Simulation summary

DFT (PBEsol) run on La4Zn4InGa3 (space group Pm) finished: density of electronic states g(E) within roughly 0.4 eV on either side of the Fermi level = 0.585 states/eV per atom
DFT (r2SCAN) run on HfTi₃CN₂ (space group P1), [100] axis strained by -2.4%, remaining dimensions unchanged finished: density of electronic states g(E) within roughly 0.4 eV on either side of the Fermi level = 0.323 states/eV per atom, strain energy per atom = 8.769 meV/atom, σ (uniaxial, tension positive) = -10.34 GPa
r2SCAN+SOC run on Sc8Pt4Cu2ZnCd (space group P2/m) finished: density of electronic states g(E) within roughly 0.4 eV on either side of the Fermi level = 0.566 states/eV per atom
DFT-LDA run on V2Ta3Nb2C7 (space group R3m) finished: density of electronic states g(E) within roughly 0.4 eV on either side of the Fermi level = 0.401 states/eV per atom